Calculated properties

formula & space group & system & theory & remark & result \\
\hline
tetragonal Ba₂SrRuO₆ & I4/m & - & PBEsol & not the ground state & DOS within ~0.2 eV of E_F 0.539 states/eV per atom; spin polarisation near the Fermi level 89.69 %; maximum atom-resolved spin moment 1.054 μ_B \\
tetragonal MnRh₂Al₃ & P4/mmm & (001)-plane biaxial strain: +1.5% & HISS & - & DOS within ~0.2 eV of E_F 0.206 states/eV per atom; spin polarisation near the Fermi level -32.94 %; maximum atom-resolved spin moment 3.910 μ_B; E_strained − E_unstrained 4.194 meV atom⁻¹; average in-plane stress (σ_xx + σ_yy)/2 (tensile > 0) 3.458 GPa \\
MoSi2-type Au₂Al & - & - & PBEsol & - & DOS within ~0.2 eV of E_F 0.238 states/eV per atom; mean Fermi velocity ⟨v_F⟩ 11.50 10⁵ m/s \\
ZrAuAg2 & Pmm2 & - & MS2 & - & DOS within ~0.2 eV of E_F 0.604 states/eV per atom; mean Fermi velocity ⟨v_F⟩ 4.680 10⁵ m/s \\